Relaxed structures from a DFT study of C on O's site next to a vacancy of O in Ga2O3 (C2/m)

They can include metastable forms and reference structures, such as a clean host or a free molecule. Learned potentials proposed many of the starting structures, and made any amorphous part.

A periodic cell (CGa68O100), relaxed in HSE06:
169
Lattice="-3.3507 -4.5598 -11.2842 -1.3888 -12.1593 5.641 -10.8679 6.0797 -5.6454" pbc="T T T"
Ga -13.405 1.507 -15.114
O -13.072 -4.553 -13.496
O -13.107 -1.5 -13.509
O -13.051 1.496 -13.387
Ga -10.189 -0.005 -12.958
Ga -10.191 -3.036 -12.948
O -9.203 -4.555 -12.665
O -9.189 -1.52 -12.674
Ga -13.418 -6.067 -12.325
Ga -13.409 -3.041 -12.345
Ga -13.433 -0.034 -12.27
O -11.536 -3.032 -11.661
O -11.529 -6.073 -11.631
O -5.417 -4.569 -11.556
O -11.514 -0.034 -11.642
O -13.572 -7.609 -10.936
O -7.472 -6.081 -10.923
O -13.583 -4.569 -10.93
O -7.46 -3.048 -10.927
O -13.589 -1.53 -10.922
Ga -11.661 -10.634 -10.265
Ga -11.703 -7.584 -10.201
Ga -5.63 -6.085 -10.193
Ga -11.705 -4.581 -10.211
Ga -5.631 -3.051 -10.184
Ga -11.677 -1.529 -10.25
Ga -11.669 1.491 -10.242
O -3.623 -5.999 -10.001
O -9.785 -7.618 -9.924
O -9.787 -4.562 -9.93
O -9.767 -1.528 -9.922
O -9.748 1.502 -9.921
Ga -8.771 -9.117 -9.63
Ga -8.826 -6.087 -9.62
Ga -8.802 -3.053 -9.625
Ga -8.768 -0.018 -9.634
O -12.09 -12.126 -9.087
O -12.062 -9.146 -9.099
O -5.87 -7.608 -9.081
O -12.024 -3.034 -9.099
O -5.848 -1.526 -9.072
O -12.013 -0.006 -9.081
O -11.975 3.075 -9.128
O -12.005 -6.085 -9.04
O -5.945 -4.574 -9.043
O -8.294 -12.176 -7.863
O -8.297 -9.133 -7.863
O -8.306 -6.089 -7.866
O -8.305 -3.041 -7.863
O -8.309 0 -7.859
Ga -5.43 -10.669 -7.32
Ga -11.536 -9.139 -7.339
Ga -5.445 -7.627 -7.294
Ga -5.485 -4.591 -7.275
Ga -11.525 -3.022 -7.341
Ga -5.402 -1.514 -7.282
Ga -11.544 0.028 -7.31
Ga -11.578 3.098 -7.345
Ga -11.632 -6.083 -7.188
O -4.457 -12.201 -7.051
O -10.552 -7.626 -7.054
O -10.553 -4.543 -7.052
O -10.536 4.595 -7.069
O -10.557 -10.665 -7.045
O -4.451 -9.142 -7.025
O -4.466 -6.097 -7.03
O -4.489 -3.084 -7.043
O -10.552 -1.494 -7.038
O -10.578 1.569 -7.044
Ga -8.66 -13.689 -6.705
Ga -8.647 -10.654 -6.709
Ga -8.67 -7.607 -6.707
Ga -8.679 -4.569 -6.707
Ga -8.645 -1.52 -6.706
Ga -8.662 1.511 -6.692
Ga -2.602 -3.047 -6.629
O -6.767 -13.725 -6.023
O -6.767 -10.667 -6.02
O -12.886 -9.226 -6.048
O -6.79 -7.611 -6.013
O -6.812 -4.574 -5.99
O -6.767 -1.508 -6.008
O -6.771 1.522 -5.998
C -12.988 -6.086 -5.809
O -8.812 -12.19 -5.29
O -8.809 -9.16 -5.298
O -8.846 -6.089 -5.301
O -8.821 -3.01 -5.299
O -2.811 -1.698 -5.252
O -8.83 0.02 -5.294
O -8.833 3.055 -5.294
O -2.716 -4.61 -5.245
Ga -12.968 -7.723 -4.799
Ga -6.929 -12.169 -4.617
Ga -6.946 -9.13 -4.603
Ga -6.978 -6.08 -4.599
Ga -6.974 -3.039 -4.589
Ga -6.946 0.011 -4.601
Ga -6.973 3.05 -4.586
O -5.014 -15.321 -4.41
O -5.026 -12.188 -4.309
O -5.047 -9.121 -4.304
O -5.062 -6.084 -4.277
O -11.144 -1.494 -4.285
O -11.153 1.544 -4.294
O -11.093 -7.641 -4.192
O -11.103 -4.514 -4.207
O -5.094 -3.072 -4.243
O -5.048 0.008 -4.25
Ga -4.071 -13.728 -4.024
Ga -4.068 -10.648 -3.995
Ga -10.118 -9.157 -3.977
Ga -4.072 -7.603 -3.982
Ga -10.179 -6.073 -3.984
Ga -4.07 -4.569 -3.972
Ga -10.133 -2.997 -3.978
Ga -4.103 -1.547 -3.979
Ga -10.163 0.025 -3.989
Ga -10.185 3.07 -4.008
O -7.311 -7.602 -3.453
O -7.263 -10.66 -3.444
O -7.33 -4.561 -3.433
O -7.304 -1.505 -3.439
O -7.313 1.53 -3.435
O -3.676 -13.77 -2.251
O -3.64 -10.592 -2.235
O -9.651 -9.15 -2.204
O -3.624 -7.579 -2.212
O -9.657 -6.074 -2.211
O -3.591 -4.543 -2.205
O -9.652 -2.992 -2.209
O -3.582 -1.506 -2.213
O -3.579 1.506 -2.22
Ga -6.812 -10.645 -1.66
Ga -6.848 -7.57 -1.683
Ga -6.829 -4.542 -1.672
Ga -6.855 -1.509 -1.661
O -11.912 -4.569 -1.457
O -5.804 -12.155 -1.359
O -5.888 -9.087 -1.39
O -5.85 -6.06 -1.379
O -5.849 -3.022 -1.381
Ga -3.864 -12.164 -1.06
Ga -3.984 -9.1 -1.055
Ga -10 -7.62 -1.106
Ga -3.933 -6.066 -1.052
Ga -9.985 -4.519 -1.108
Ga -3.943 0.001 -1.075
Ga -3.934 -3.025 -1.05
O -2.022 -9.006 -0.427
O -8.176 -7.564 -0.359
O -2.028 -6.045 -0.378
O -8.166 -4.568 -0.36
O -2.031 -3.002 -0.375
O -10.313 -6.075 0.322
O -4.191 -10.443 0.376
O -4.093 -7.542 0.355
O -4.084 -4.536 0.354
Ga -2.123 -10.51 0.824
Ga -2.192 -7.568 1.019
Ga -2.191 -4.555 1.021
O -6.482 -9.073 1.408
O -6.418 -6.073 1.375
Ga -5.482 -10.599 1.649
Ga -5.425 -7.593 1.65
O -2.504 -9.145 2.141
O -2.53 -6.071 2.188
Ga -2.108 -9.165 3.924
Ga -1.691 -12.132 4.969

A periodic cell (CGa68O100, charge -1, net moment 1 μB), relaxed in HSE06:
169
Lattice="-3.3507 -4.5598 -11.2842 -1.3888 -12.1593 5.641 -10.8679 6.0797 -5.6454" pbc="T T T"
Ga -13.512 1.51 -15.27
O -13.056 -4.563 -13.49
O -13.035 -1.512 -13.503
O -13.058 1.524 -13.498
Ga -10.143 -2.919 -12.934
Ga -10.094 0.276 -12.913
O -9.2 -4.494 -12.655
O -9.165 -1.373 -12.667
Ga -13.385 -6.086 -12.327
Ga -13.363 -3.028 -12.34
Ga -13.368 0.002 -12.341
O -5.393 -4.579 -11.655
O -11.5 -3.026 -11.651
O -11.511 -6.073 -11.642
O -11.512 0.007 -11.63
O -13.571 -7.602 -10.927
O -7.45 -6.08 -10.916
O -13.566 -4.569 -10.924
O -7.445 -3.044 -10.924
O -13.556 -1.516 -10.932
Ga -5.545 -3.056 -10.256
Ga -11.698 -10.649 -10.237
Ga -11.686 -7.621 -10.219
Ga -5.555 -6.086 -10.238
Ga -11.68 -4.569 -10.23
Ga -11.683 -1.509 -10.242
Ga -11.72 1.533 -10.234
O -9.767 -7.613 -9.919
O -3.641 -6.085 -9.913
O -9.768 -4.564 -9.908
O -9.811 -1.535 -9.865
O -9.841 1.569 -9.901
Ga -8.797 -9.137 -9.63
Ga -8.791 -6.088 -9.617
Ga -8.786 -3.031 -9.627
Ga -8.824 0.021 -9.636
O -12.004 -12.152 -9.075
O -12.016 -9.133 -9.088
O -5.899 -7.606 -9.074
O -12.01 -6.101 -9.077
O -5.889 -4.572 -9.08
O -12.038 -3.055 -9.084
O -12.048 0.001 -9.066
O -12.079 3.059 -9.067
O -5.848 -1.582 -9.044
O -8.215 -12.182 -7.951
O -8.417 -9.184 -7.833
O -8.361 -6.122 -7.839
O -8.343 -3.059 -7.845
O -8.396 -0.002 -7.826
Ga -5.34 -10.618 -7.333
Ga -11.515 -9.382 -7.289
Ga -5.42 -7.591 -7.301
Ga -11.557 -6.183 -7.301
Ga -5.422 -4.564 -7.306
Ga -11.557 -3.086 -7.318
Ga -5.419 -1.532 -7.272
Ga -11.554 -0.017 -7.308
Ga -11.575 3.037 -7.31
O -4.421 -12.173 -7.032
O -4.385 -9.085 -7.044
O -10.613 -7.734 -7.011
O -4.425 -6.077 -7.022
O -10.59 -4.622 -7.02
O -4.434 -3.052 -6.99
O -10.593 -1.551 -6.998
O -10.593 1.52 -7.002
O -10.58 4.554 -7.018
Ga -8.617 -13.665 -6.752
Ga -8.453 -10.694 -6.7
Ga -8.708 -7.632 -6.658
Ga -8.676 -4.581 -6.693
Ga -2.518 -3.034 -6.696
Ga -8.675 -1.527 -6.695
Ga -8.673 1.519 -6.688
O -6.745 -13.776 -6.049
O -6.648 -10.494 -6.049
O -12.93 -9.101 -5.997
O -6.771 -7.571 -6.023
O -12.909 -6.087 -6.015
O -6.778 -4.561 -6.018
O -6.785 -1.523 -6.003
O -6.783 1.52 -6
C -8.822 -11.996 -5.288
O -8.837 -6.07 -5.28
O -2.714 -4.558 -5.278
O -8.831 -3.042 -5.281
O -2.716 -1.501 -5.283
O -8.827 0.005 -5.261
O -8.828 3.042 -5.283
O -8.806 -9.031 -5.239
Ga -6.913 -9.096 -4.602
Ga -13.075 -7.608 -4.612
Ga -6.935 -6.07 -4.614
Ga -6.947 -3.027 -4.599
Ga -6.95 0.018 -4.584
Ga -6.948 3.059 -4.575
Ga -6.985 -12.196 -4.534
O -5.019 -15.217 -4.284
O -5.058 -12.166 -4.295
O -5.002 -9.096 -4.274
O -11.171 -7.589 -4.256
O -5.021 -6.069 -4.276
O -11.155 -4.557 -4.277
O -5.037 -3.029 -4.265
O -11.153 -1.517 -4.271
O -5.037 -0.002 -4.276
O -11.153 1.523 -4.272
Ga -4.06 -13.681 -3.995
Ga -4.063 -10.643 -4
Ga -10.175 -9.116 -3.991
Ga -4.021 -7.582 -3.99
Ga -10.173 -6.079 -3.981
Ga -4.046 -4.547 -3.982
Ga -10.169 -3.038 -3.982
Ga -4.042 -1.515 -3.978
Ga -10.168 0.003 -3.977
Ga -10.163 3.041 -3.982
O -7.227 -10.597 -3.42
O -7.248 -7.573 -3.44
O -7.273 -4.549 -3.446
O -7.281 -1.505 -3.432
O -7.266 1.544 -3.422
O -3.612 -13.669 -2.219
O -3.604 -10.644 -2.222
O -9.721 -9.125 -2.21
O -3.577 -7.586 -2.215
O -9.699 -6.086 -2.214
O -3.601 -4.543 -2.201
O -9.698 -3.044 -2.212
O -3.609 -1.505 -2.197
O -3.606 1.517 -2.225
Ga -6.817 -7.579 -1.665
Ga -6.824 -4.535 -1.669
Ga -6.823 -1.468 -1.658
Ga -6.82 -10.618 -1.642
O -5.845 -12.151 -1.365
O -5.826 -9.097 -1.362
O -5.834 -6.056 -1.364
O -11.942 -4.577 -1.4
O -5.848 -3.007 -1.373
Ga -3.93 -12.158 -1.054
Ga -3.913 -9.116 -1.072
Ga -10.052 -7.607 -1.059
Ga -3.918 -6.071 -1.057
Ga -10.043 -4.567 -1.056
Ga -3.939 -3.027 -1.041
Ga -3.942 0.014 -1.039
O -2.036 -9.132 -0.379
O -8.165 -7.599 -0.377
O -2.035 -6.074 -0.367
O -8.166 -4.559 -0.375
O -2.047 -3.039 -0.359
O -4.073 -7.595 0.331
O -10.222 -6.09 0.346
O -4.087 -10.637 0.35
O -4.094 -4.561 0.371
Ga -2.197 -10.647 1.03
Ga -2.194 -7.599 1.034
Ga -2.197 -4.557 1.038
O -6.417 -9.13 1.344
O -6.428 -6.098 1.376
Ga -5.433 -10.646 1.639
Ga -5.426 -7.616 1.603
O -2.549 -12.156 2.198
O -2.519 -9.123 2.183
O -2.512 -6.074 2.194
Ga -2.087 -12.165 3.972
Ga -2.061 -9.133 3.958

A periodic cell (CGa68O100, charge -2), relaxed in HSE06:
169
Lattice="-3.3507 -4.5598 -11.2842 -1.3888 -12.1593 5.641 -10.8679 6.0797 -5.6454" pbc="T T T"
Ga -13.525 -1.52 -15.257
Ga -13.54 1.513 -15.281
O -13.059 -4.555 -13.482
O -13.074 -1.528 -13.48
O -13.106 1.5 -13.492
Ga -10.171 -3.038 -12.936
Ga -10.18 0.006 -12.942
O -9.186 -4.558 -12.649
O -9.194 -1.511 -12.646
Ga -13.4 -6.079 -12.312
Ga -13.406 -3.044 -12.319
Ga -13.425 -0.005 -12.328
O -11.511 -6.06 -11.634
O -5.409 -4.569 -11.642
O -11.515 -3.036 -11.641
O -11.518 -0.02 -11.643
O -13.564 -7.58 -10.907
O -7.46 -6.105 -10.929
O -13.57 -4.554 -10.919
O -7.446 -3.021 -10.924
O -13.578 -1.53 -10.914
Ga -5.549 -6.066 -10.288
Ga -5.546 -3.071 -10.279
Ga -11.699 -10.627 -10.232
Ga -11.687 -7.585 -10.204
Ga -11.672 -4.57 -10.206
Ga -11.677 -1.523 -10.24
Ga -11.67 1.511 -10.247
O -9.765 -7.603 -9.919
O -3.652 -6.093 -9.89
O -9.752 -4.552 -9.916
O -9.762 -1.523 -9.904
O -9.745 1.507 -9.908
Ga -8.783 -9.119 -9.626
Ga -8.784 -6.082 -9.619
Ga -8.765 -3.039 -9.617
Ga -8.766 -0.011 -9.62
O -12.053 -12.144 -9.064
O -12.02 -9.115 -9.068
O -5.889 -7.603 -9.105
O -11.973 -6.072 -9.053
O -5.92 -4.576 -9.089
O -12.01 -3.032 -9.079
O -5.87 -1.531 -9.089
O -12.008 -0.002 -9.079
O -11.974 3.044 -9.104
O -8.322 -12.162 -7.858
O -8.297 -9.133 -7.86
O -8.29 -6.083 -7.858
O -8.293 -3.031 -7.849
O -8.307 0.003 -7.846
Ga -5.428 -10.666 -7.318
Ga -11.546 -9.112 -7.299
Ga -5.45 -7.621 -7.328
Ga -5.469 -4.586 -7.322
Ga -11.539 -3.033 -7.305
Ga -5.404 -1.522 -7.31
Ga -11.549 0.021 -7.304
Ga -11.535 3.094 -7.32
Ga -11.621 -6.076 -7.197
O -4.44 -12.182 -7.03
O -10.562 -10.645 -7.022
O -4.451 -9.135 -7.029
O -10.532 -7.613 -7.047
O -4.474 -6.101 -7.01
O -10.533 -4.539 -7.049
O -4.489 -3.078 -7.015
O -10.555 -1.5 -7.024
O -10.566 1.543 -7.021
O -10.565 4.595 -6.98
Ga -8.661 -13.68 -6.691
Ga -8.654 -10.646 -6.697
Ga -8.662 -7.603 -6.703
Ga -8.665 -4.565 -6.701
Ga -2.575 -3.058 -6.674
Ga -8.645 -1.516 -6.691
Ga -8.655 1.522 -6.678
O -6.77 -13.682 -6.031
O -6.767 -10.658 -6.018
O -12.901 -9.215 -6.031
O -6.784 -7.614 -6.02
O -6.794 -4.573 -6.006
O -6.759 -1.507 -6.01
O -6.761 1.511 -5.996
C -12.971 -6.078 -5.846
O -8.819 -12.169 -5.282
O -8.81 -9.155 -5.284
O -8.831 -6.087 -5.294
O -2.715 -4.616 -5.269
O -8.812 -3.01 -5.284
O -8.82 0.011 -5.278
O -8.829 3.027 -5.261
O -2.797 -1.709 -5.244
Ga -13.033 -7.638 -4.695
Ga -6.93 -12.178 -4.608
Ga -6.944 -9.131 -4.604
Ga -6.964 -6.081 -4.605
Ga -6.959 -3.041 -4.596
Ga -6.934 0.007 -4.598
Ga -6.968 3.056 -4.585
O -5.046 -15.212 -4.278
O -5.025 -12.161 -4.294
O -5.044 -9.11 -4.308
O -5.057 -6.085 -4.271
O -11.131 -1.507 -4.271
O -5.04 0.002 -4.255
O -11.152 1.519 -4.274
O -11.09 -7.637 -4.195
O -11.087 -4.522 -4.202
O -5.088 -3.074 -4.241
Ga -4.059 -13.696 -3.994
Ga -4.061 -10.63 -3.994
Ga -10.123 -9.147 -3.953
Ga -4.061 -7.598 -3.979
Ga -10.165 -6.08 -3.972
Ga -4.061 -4.569 -3.987
Ga -4.088 -1.549 -3.98
Ga -10.155 0.01 -3.974
Ga -10.123 -3.012 -3.95
O -7.304 -7.604 -3.455
O -7.261 -10.656 -3.437
O -7.324 -4.564 -3.441
O -7.291 -1.51 -3.434
O -7.288 1.523 -3.425
O -3.641 -13.74 -2.23
O -3.644 -10.576 -2.234
O -9.665 -9.134 -2.178
O -3.623 -7.582 -2.206
O -9.655 -6.077 -2.199
O -3.606 -4.562 -2.211
O -9.663 -3.017 -2.178
O -3.633 -1.534 -2.206
O -3.627 1.527 -2.205
Ga -6.799 -10.65 -1.654
Ga -6.878 -7.584 -1.672
Ga -6.868 -4.554 -1.666
Ga -6.83 -1.513 -1.657
O -5.797 -12.164 -1.364
O -5.882 -9.088 -1.388
O -5.874 -6.071 -1.382
O -11.948 -4.595 -1.353
O -5.862 -3.046 -1.376
Ga -3.843 -12.161 -1.068
Ga -10.08 -7.581 -1.054
Ga -3.904 -0.005 -1.05
Ga -3.968 -9.104 -1.03
Ga -3.95 -6.073 -1.047
Ga -10.073 -4.565 -1.05
Ga -3.942 -3.043 -1.048
O -2.03 -9.022 -0.394
O -2.032 -6.057 -0.373
O -2.037 -3.046 -0.388
O -8.19 -7.589 -0.349
O -8.181 -4.549 -0.347
O -4.189 -10.448 0.395
O -4.102 -7.545 0.362
O -10.215 -6.073 0.381
O -4.098 -4.56 0.353
Ga -2.16 -10.596 0.942
Ga -2.185 -7.589 1.028
Ga -2.195 -4.554 1.022
O -6.475 -9.08 1.404
O -6.433 -6.071 1.376
Ga -5.477 -10.606 1.663
Ga -5.441 -7.59 1.653
O -2.493 -9.123 2.174
O -2.528 -6.078 2.191
Ga -2.189 -12.161 3.642
Ga -2.056 -9.177 3.96
